Calculated properties

We ran r2SCAN on an O atom (bonded to 2 In, 1 Ga and 1 Zn; 3.07 Å from the defect) at interstitial H (charge -1; as H on metal; nearest metals In at 1.8 Å, In at 1.9 Å, Ga at 2.8 Å, In at 3.4 Å and Ga at 3.5 Å) in amorphous In-Ga-Zn oxide (In:Ga:Zn = 2:1:1) (remark: not checked against measurements; a learned potential made the glass; usually not the lowest form at this charge; without the cell's charged background, about 0.2 eV higher per unit of positive charge; with the core hole its sign may differ) and found that its initial-state O 1s binding-energy shift (relative to its element's mean in the defect-free film) is 0.08 eV and its initial-state O 1s binding-energy shift (relative to the same atom without the defect) is 0.36 eV.